* TaMoCo4Ni2 in Amm2, +0.8% biaxial strain in the (010) plane: EAM (force field) energy relative to the unstrained cell 0.900 meV/atom, mean in-plane stress, positive in tension 1.499 GPa
* trigonal NiCo$_{7}$Fe$_{2}$ in No. 156, +4.5% biaxial strain in the (0001) plane, other dimensions held: MEAM (force field) energy relative to the unstrained cell 56.07 meV/atom, mean in-plane stress, positive in tension 15.87 GPa
* trigonal Pb$_{2}$Ge$_{5}$Si$_{5}$ in No. 156, +1.6% biaxial strain in the (0001) plane: MACE-MPA-0 (machine-learned potential) energy relative to the unstrained cell 4.461 meV/atom, mean in-plane stress, positive in tension 1.768 GPa
* trigonal InY$_{2}$N$_{3}$ in No. 164, +2% uniaxial strain along [0001], other dimensions held: LDA energy relative to the unstrained cell 5.380 meV/atom, uniaxial stress, positive in tension 6.610 GPa
* sphalerite (ZnS), -1% biaxial strain in the (111) plane: PBEsol energy relative to the unstrained cell 2.141 meV/atom
* zinc-blende InSb in F-43m, +3% biaxial strain in the (001) plane, other dimensions held: PET-OMat-S (machine-learned potential) energy relative to the unstrained cell 14.39 meV/atom, mean in-plane stress, positive in tension 2.033 GPa
* rhombohedral Ge$_{5}$Si$_{9}$ in No. 160, +1% biaxial strain in the (10-10) plane: PBEsol energy relative to the unstrained cell 2.316 meV/atom, mean in-plane stress, positive in tension 1.783 GPa
* rhombohedral InScGa$_{2}$O$_{6}$ in No. 146, -3% biaxial strain in the (0001) plane, other dimensions held: PBEsol energy relative to the unstrained cell 32.37 meV/atom, mean in-plane stress, positive in tension -16.99 GPa
* MoSnNb$_{2}$S$_{8}$, ultrathin sheet, +0.8% uniaxial strain along a shortest lattice vector: PET-OMat-S (machine-learned potential) energy relative to the unstrained cell 0.343 meV/atom, uniaxial stress, positive in tension 0.427 N/m
* trigonal GaInN$_{2}$ in No. 156, +2% uniaxial strain along [11-20]: MACE-MPA-0 (machine-learned potential) energy relative to the unstrained cell 2.703 meV/atom, uniaxial stress, positive in tension 3.125 GPa
* trigonal Zn$_{2}$HgMgS$_{4}$ in No. 156, +2.4% biaxial strain in the (0001) plane, other dimensions held: PBE energy relative to the unstrained cell 9.723 meV/atom, mean in-plane stress, positive in tension 2.886 GPa
* trigonal HgCdS$_{2}$ in No. 156, +1% uniaxial strain along [0001]: Stillinger-Weber (force field) energy relative to the unstrained cell 0.735 meV/atom, uniaxial stress, positive in tension 0.946 GPa
* tetragonal K2SnBr6 in P4/mnc, -1% uniaxial strain along [100]: MACE-MPA-0 (machine-learned potential) energy relative to the unstrained cell 0.103 meV/atom, uniaxial stress, positive in tension -0.092 GPa
* rhombohedral Nb$_{2}$Ta$_{3}$C$_{5}$ in No. 166, +2% uniaxial strain along [11-20]: PET-OMat-S (machine-learned potential) energy relative to the unstrained cell 5.290 meV/atom, uniaxial stress, positive in tension 7.445 GPa
* hexagonal MoWTe$_{4}$ in No. 187, -1.5% biaxial strain in the (0001) plane: rev-vdW-DF2 (remark: doubtful) energy relative to the unstrained cell 5.747 meV/atom
* monoclinic ZnCdPb$_{6}$Se$_{8}$ in No. 10, -1.5% biaxial strain in the (001) plane: PET-OMAD-S (machine-learned potential) energy relative to the unstrained cell 2.222 meV/atom, mean in-plane stress, positive in tension -0.904 GPa